Simulation summary

DFT (r2SCAN) predicts that the (110) face of SnFeMnTa (F-43m) (d_slab = 6.4 Å) has a magnetization M of 1.3 μB per atom.
DFT-PBEsol gives a neutral Al vacancy (next to 8 Al, 2 Mo and 2 Ta) in TaMoCuAl8 (Cm) (33-atom cell) (remark: doubtful: the average over energy may be far from the value at the Fermi level itself, and can even change the other way) a mean density of states in a window of roughly ±0.4 eV centred on EF of 0.328 states/eV per atom.
optB88-vdW predicts that the Cl_Te defect in kotulskite (palladium monotelluride) (substitution level 1/16) (remark: doubtful: it includes the strain energy of another functional's geometry) has a substitution energy of -0.1 eV.
hybrid DFT (HSE06) predicts that RhLaSb2 (C2/m) has a mean density of states in a window of roughly ±0.4 eV centred on EF of 0.579 states/eV per atom.